First-principles data

CaSc3Au4 (R-3m) / r²SCAN / resistivity–mean free path product along the worst axis: 17.7 ×10⁻¹⁶ Ω m²
orthorhombic intermetallic FeRu6Al5 (Cmmm) / r²SCAN / resistivity–mean free path product along the worst axis: 15.5 ×10⁻¹⁶ Ω m²
tetragonal ordered Ga0.25Al0.75 (I4/mmm) / r²SCAN / resistivity–mean free path product along the worst axis: 5.71 ×10⁻¹⁶ Ω m²
hexagonal strontium calcium palladium germanide SrCaPd4Ge2 (P-6m2) / r²SCAN / resistivity–mean free path product along the worst axis: 39.2 ×10⁻¹⁶ Ω m²
monoclinic intermetallic CoGa (C2/m) / r²SCAN / resistivity–mean free path product along the worst axis: 60.9 ×10⁻¹⁶ Ω m²
orthorhombic gold antimonide Au2Sb (Cmcm) / r²SCAN / resistivity–mean free path product along the worst axis: 12.2 ×10⁻¹⁶ Ω m²
tetragonal intermetallic MoNi14Cu (P4/mmm) / r²SCAN / resistivity–mean free path product along the worst axis: 17.4 ×10⁻¹⁶ Ω m² / current spin polarization: 32 %
tetragonal intermetallic TiCu5Ga2 (P4/mmm) / r²SCAN / resistivity–mean free path product along the worst axis: 16.5 ×10⁻¹⁶ Ω m²
tetragonal palladium tin arsenide PdSn5As4 (I4/mmm) / r²SCAN / resistivity–mean free path product along the worst axis: 18.5 ×10⁻¹⁶ Ω m²
hexagonal intermetallic PrPdIn (P-62m) / r²SCAN / resistivity–mean free path product along the worst axis: 23.9 ×10⁻¹⁶ Ω m²
Mn3CoP2 (Pmc21) / r²SCAN / resistivity–mean free path product along the worst axis: 510 ×10⁻¹⁶ Ω m²
tetragonal intermetallic La2Pd3Ga4Al (P-4m2) / r²SCAN / resistivity–mean free path product along the worst axis: 34.1 ×10⁻¹⁶ Ω m²
monoclinic magnesium iron oxide Mg2Fe3O8 (C2/m) / r2SCAN+U / resistivity–mean free path product along the worst axis: 325 ×10⁻¹⁶ Ω m² / current spin polarization: 100 %
hexagonal bismuth nickel telluride BiNi2Te2 (P63/mmc) / r2SCAN+rVV10 / resistivity–mean free path product along the worst axis: 29.5 ×10⁻¹⁶ Ω m²
tetragonal intermetallic MgPd5In2 (I4/mmm) / r²SCAN / resistivity–mean free path product along the worst axis: 18.0 ×10⁻¹⁶ Ω m²
Cu6Au12Ge (R-3) / r²SCAN / resistivity–mean free path product along the worst axis: 17.8 ×10⁻¹⁶ Ω m²
hexagonal intermetallic La3HfBi5 (P63/mcm) / r2SCAN+rVV10 / resistivity–mean free path product along the worst axis: 73.2 ×10⁻¹⁶ Ω m²
monoclinic intermetallic Ba3Ag2Ga2 (C2/m) / r²SCAN / resistivity–mean free path product along the worst axis: 37.5 ×10⁻¹⁶ Ω m²
orthorhombic intermetallic YMgAl (Imma) / r²SCAN / resistivity–mean free path product along the worst axis: 17.5 ×10⁻¹⁶ Ω m²
orthorhombic sodium palladium germanide NaPd3Ge2 (Imma) / r²SCAN / resistivity–mean free path product along the worst axis: 35.5 ×10⁻¹⁶ Ω m²
tetragonal intermetallic HfCu (P4/nmm) / r²SCAN / resistivity–mean free path product along the worst axis: 18.3 ×10⁻¹⁶ Ω m²
MgCuAu2 (P4/mmm) / r²SCAN / resistivity–mean free path product along the worst axis: 10.2 ×10⁻¹⁶ Ω m²
orthorhombic intermetallic LaNiZn3 (Cmcm) / r²SCAN / resistivity–mean free path product along the worst axis: 20.3 ×10⁻¹⁶ Ω m²
tetragonal Ni2YB2C (I4/mmm) / r²SCAN / resistivity–mean free path product along the worst axis: 11.8 ×10⁻¹⁶ Ω m²